Computed values

With rVV10, we obtain for trigonal VSn4S3Se7 in P3m1 a density of states within about 0.4 eV of the Fermi energy of 0.307 states/eV per atom, a spin polarisation near the Fermi level of 56.99 % and a largest local magnetic moment (spin contribution) of 1.454 μ_B.